First-principles data

Within PW91, Ni5AuZn6 [Pmmm, no. 47] is found to have a density of states within about 0.4 eV of the Fermi level of 0.342 states/eV per atom.
La3FeAl2O9 [P4/mmm, no. 123] ((110) biaxial strain, ε = +2%) was studied in PBEsol, where its density of states within about 0.4 eV of the Fermi level equals 0.184 states/eV per atom, its spin polarisation near the Fermi level equals -54.90 %, its energy relative to the unstrained cell equals 10.49 meV/atom and its mean in-plane stress, positive in tension equals 7.854 GPa.
Ir8Ge3Si [Pmm2, no. 25] was studied in WC, where its density of states within about 0.4 eV of the Fermi level equals 0.490 states/eV per atom.
SnGe [Cm, no. 8] was studied in SCAN, where its density of states within about 0.4 eV of the Fermi level equals 0.125 states/eV per atom.